Simulation summary

formula; space group; functional; calculated E_gap [eV]
monoclinic BiInSb2S6; Cm; r2SCAN+D3(BJ); 1.05